Crystal, Space group, System, Theory, Remark, Enthalpy of formation [eV/atom]
MgZnInCl5, C2/c, -, r²SCAN+rVV10, -, -1.6
BN0.75P0.25, No. 11, random substitutional alloy, r²SCAN+rVV10, "The cell didn't keep the structure that is given, since its atoms moved up to 1.9 Å from their sites and it was strained by 19%, so its values are those of a distorted form", -0.9
Al0.867Ru0.133As, No. 216, random substitutional alloy, DFT (r2SCAN), -, -0.5
B0.969In0.031P, No. 216, random substitutional alloy, DFT (r2SCAN), -, -0.4